Simulation summary

Compound, Case, Method, Remark, Thermodynamic charge transition level ε(0/-1) referenced to the In₀.₅Ga₀.₅As valence band maximum [eV]
V_Ga near the interface of Al₂O₃ with the As-terminated (001) face of In₀.₅Ga₀.₅As, "8.4 Å into the In0.5Ga0.5As from interface 2, the lower As-terminated (001) face of In0.5Ga0.5As against Al2O3, at a site bonded to 4 As", TASK, one site in one model; a metastable level in HSE06; the defect moves or rebonds away from this site; the same calculation in HSE06 missed its lab check, 0.48